hydroxylated monoclinic ZrO2(-111), with 4.5 bridging OH per nm², reaction O-H* + HfCl4 → O-HfCl3* + HCl (first ligand exchange), 1.33 nm² cell | rev-vdW-DF2//r2SCAN+rVV10 (remark: not checked against measurements) | ΔE_rxn from the separated reactants to the separated products: -1.62 eV | E_rxn with the gaseous product still adsorbed, relative to the separated reactants: -2.22 eV | product desorption energy: 0.60 eV
reaction AlH(N(CH3)2)2* → AlH(N(CH3)2)* + N(CH3)2* on Al/Sc-terminated Al3Sc(111) | r2SCAN+rVV10//rev-vdW-DF2 (remark: this method puts whole depositions too far uphill) | reaction energy with each species adsorbed separately: 0.18 eV
CH2* → CH* + H* on Al/Ir-terminated IrAl(110) | rev-vdW-DF2 (remark: not checked against measurements) | reaction energy with each species adsorbed separately: -0.15 eV
Ru(0001) with a terrace F coverage of 4.0 nm⁻², etch step *RuF3 + *F → RuF4(g) (the Ru is an adatom, and takes F from the terrace), surface area of 1.01 nm² per cell | r2SCAN+rVV10 (remark: not checked against measurements; the open-shell product is less sure) | energy change of reaction through to fully separated products: 4.46 eV
Al(C2H5)2Cl(a) → Al(C2H5)Cl(a) + C2H5(a), CoAl(110), Al/Co termination | optB88-vdW//rev-vdW-DF2 (remark: this method puts whole depositions too far uphill) | reaction energy with each species adsorbed separately: -0.38 eV
amorphous InGaZnO4 with 6.9 OH/nm², reaction O-H* + O-Sn(NMe2)3* → (O)2Sn(NMe2)2* + HNMe2 (later ligand exchange; following O-H* + Sn(NMe2)4 → O-Sn(NMe2)3* + HNMe2; the grafted Sn is bonded to two O of the surface), A = 1.16 nm² per surface cell | HSE06-D3(BJ)//r2SCAN+rVV10 (remark: not checked against measurements; one patch of a glass that a learned potential made) | energy change of reaction to the separated products at the most favorable site identified: 1.45 eV
bare α-MoO3(010), ligand transfer O* + BBr3 → O-BBr2* + Br*, which hands Br to a top Mo atom (originally bonded to 6 O), 1.29 nm² cell | r2SCAN+rVV10 (remark: not checked against measurements; the slab may be too thin) | reaction energy relative to the separated reactants: -0.11 eV
the reaction AlH(CH3)2F* → AlH(CH3)F* + CH3* on Al-terminated Al3Ta(110) | r2SCAN+rVV10//rev-vdW-DF2 (remark: this method puts whole depositions too far uphill) | reaction energy with each species adsorbed separately: -0.20 eV
reaction Al(Me-amd)(C2H5)2* → Al(C2H5)2* + Me-amd* on Al-terminated RuAl(100), Me-amd: N,N'-dimethylacetamidinate | rev-vdW-DF2 (remark: this method puts whole depositions too far uphill) | reaction energy with each species adsorbed separately: 0.15 eV
the reaction WOBr2* → WOBr* + Br* on W(110) | r2SCAN+rVV10//rev-vdW-DF2 (remark: this method puts whole depositions too far uphill) | reaction energy with each species adsorbed separately: -1.06 eV
RhAl(110), Al/Rh-terminated: C2H4* → 2 CH2* | r2SCAN+rVV10//rev-vdW-DF2 (remark: not checked against measurements) | reaction energy with each species adsorbed separately: 1.33 eV
Cl transfer to the surface (SiCl2* → SiCl* + Cl*) on the Si-terminated C54-TiSi2(111) slab with a preadsorbed Si adlayer of 17.6 atoms nm⁻², in-plane cell area 1.36 nm² | RPBE//rev-vdW-DF2 (remark: not checked against measurements; the surface itself rearranges; the layer rearranges into a lower form than its reference; an adsorbed state may be short-lived; the layer has a lower arrangement that the search missed; the search may have missed a lower arrangement of the layer) | reaction energy with each species adsorbed separately: 0.17 eV
reaction CH3NH2* → CH3* + NH2* on Si-terminated PtSi(011) (axes b < a < c) | rev-vdW-DF2 (remark: not checked against measurements) | reaction energy with each species adsorbed separately: -1.25 eV
H abstraction from adsorbed cyclo[CCH2CHCHCHCHCHCH] giving adsorbed cyclo[CCHCHCHCHCHCHCH] and adsorbed H on Al-terminated θ-CuAl2(001) | rev-vdW-DF2 (remark: not checked against measurements) | reaction energy with each species adsorbed separately: 0.34 eV
surface reaction BO(ads) → B(ads) + O(ads) on Mo(321) | rev-vdW-DF2 (remark: not checked against measurements) | reaction energy with each species adsorbed separately: 0.05 eV
SiClF* → SiCl* + F* on the Si-terminated Mo5Si3(110) surface | rev-vdW-DF2 (remark: not checked against measurements) | reaction energy with each species adsorbed separately: 0.39 eV
the reaction NH2NH* → NH2* + NH* on Rh(211) | r2SCAN+rVV10//rev-vdW-DF2 (remark: not checked against measurements; the slab's lower magnetic state isn't used) | reaction energy with each species adsorbed separately: -1.63 eV
reaction TiHCpCl2* + H* → TiCpCl2* + H2* on Al-terminated Al3Ti(110) | rev-vdW-DF2 (remark: this method puts whole depositions too far uphill) | reaction energy with each species adsorbed separately: 0.37 eV
decomposition of adsorbed TaCl2 to adsorbed TaCl and adsorbed Cl on the nitrogen-terminated (10-11) face of ε-TaN | optB88-vdW//rev-vdW-DF2 (remark: this method puts whole depositions too far uphill) | reaction energy with each species adsorbed separately: -0.30 eV
beta-Si3N4 (0001) with 6.0 OH and 6.0 NH groups per nm², reaction OH* + EtOH → OEt* + H2O (EtOH = ethanol), A = 1.50 nm² per cell | rev-vdW-DF2//r2SCAN+rVV10 (remark: not checked against measurements; the slab has a lower form) | reaction energy before product desorption, relative to the separated reactants: -0.54 eV | ΔE_rxn (separated reactants → separated products): -0.08 eV | by-product desorption energy: 0.45 eV
clean (0001) surface of cobalt, etch step XeF2(g) → F (on 3 Co) + XeF (on 2 Co) (XeF2 breaking its Xe-F bond), surface area of 0.84 nm² per cell | RPBE//r2SCAN+rVV10 (remark: not checked against measurements) | reaction energy relative to the separated reactants: -1.56 eV
NiSi(010) without adsorbates, in the Pnma convention that takes b as the shortest axis, reaction RuO4 → RuO3* + O*, A = 1.13 nm² per cell | RPBE//r2SCAN+rVV10 (remark: not checked against measurements; a structure isn't fully relaxed; other bonds change too; the slab has a lower form) | reaction energy from the separated reactants to the adsorbed products, with the surface annealed: -6.53 eV
otherwise H-covered Si(001)-2×1 with rebonded SB steps, reaction PH2* + H* → PH* + H2(g) (elimination from an adsorbed fragment; the group's H leaves with the other site's H) at two neighbouring rebonded atoms at a step's foot (Si-PH2 and Si-H), 4.73 nm² cell | r2SCAN+rVV10 (remark: not checked against measurements) | energy change of reaction to the separated products at the most favorable site identified: 1.46 eV
bare TiN(100), reaction [C4H4N]* + Ru(tmm)(CO)3 → [C4H4N]Ru(tmm)(CO)2* + CO (Ru(tmm)(CO)3 = tricarbonyl(trimethylenemethane)ruthenium) at a full inhibitor layer of pyrrole (bound by pyrrole → C4H4N* + ½ H2; 3.9 per nm²), 1.78 nm² cell | rev-vdW-DF2//r2SCAN+rVV10 (remark: not checked against measurements; other bonds change too) | reaction energy before product desorption, relative to the separated reactants: 0.81 eV | ΔE_rxn (separated reactants → separated products): 0.97 eV